CoCrSbO6 (P4_2nm), temperature: 300 K
functional: r2SCAN+U
frequency below which heat is carried in 100 nm grains (50%): 130 cm-1
frequency below which heat is carried in 100 nm grains (90%): 297 cm-1

InSe3 (P1), temperature: 600 K
functional: r2SCAN+rVV10
frequency below which heat is carried in 100 nm grains (50%): 29 cm-1
frequency below which heat is carried in 100 nm grains (90%): 77 cm-1

AlPSeS3 (P1), at 300 K
functional: r2SCAN meta-GGA
frequency below which heat is carried in 100 nm grains (50%): 63 cm-1
frequency below which heat is carried in 100 nm grains (90%): 173 cm-1

MnThSe3 (Cmcm), at 300 K
functional: r2SCAN meta-GGA
frequency below which heat is carried in 100 nm grains (50%): 49 cm-1
frequency below which heat is carried in 100 nm grains (90%): 153 cm-1

sanguite (KCuCl3) (P21/c), at 300 K
functional: r2SCAN+rVV10
frequency below which heat is carried in 100 nm grains (50%): 34 cm-1
frequency below which heat is carried in 100 nm grains (90%): 133 cm-1

MgZnTe2 (P-4m2), temperature: 300 K
functional: r2SCAN+rVV10
frequency below which heat is carried in 100 nm grains (50%): 49 cm-1
frequency below which heat is carried in 100 nm grains (90%): 92 cm-1

BaCu2V2O8 (I-42d), temperature: 300 K
functional: r2SCAN meta-GGA
frequency below which heat is carried in 100 nm grains (50%): 48 cm-1
frequency below which heat is carried in 100 nm grains (90%): 233 cm-1

Ba2Sr(BO3)2 (C2/m), temperature: 300 K
functional: r2SCAN meta-GGA
frequency below which heat is carried in 100 nm grains (50%): 54 cm-1
frequency below which heat is carried in 100 nm grains (90%): 204 cm-1